Calculated properties

formula & symmetry & theory & result & experimental value \\
\hline
CoCuHf$_{2}$Sn$_{2}$ & P3m1, No. 156 & GGA-PBEsol & cell volume per atom 17.8 Å3/atom & - \\
CuPt-type GaInP$_{2}$ & - & HSE06 hybrid DFT & theoretical lowest direct bandgap 1.342 eV & band gap 1.85 eV (CuPt-ordered, 298 K, ordered alloy, smallest gap observed) \\
Au$_{3}$CsSe$_{2}$ & P$\bar{3}$m1, No. 164 & GGA-PBEsol & formation energy from the elements -0.40 eV/atom & - \\
In3GaSe3S & P3m1 & SevenNet-l3i5+D3(BJ) (machine-learned potential) & arithmetic mean of the Voigt and Reuss shear moduli 11.95 GPa; Young's modulus (Voigt–Reuss–Hill average) 31.80 GPa; second-order elastic constant C$_{11}$ 65.38 GPa; second-order elastic constant C$_{12}$ 33.51 GPa; second-order elastic constant C$_{13}$ 13.76 GPa; second-order elastic constant C$_{33}$ 42.67 GPa & - \\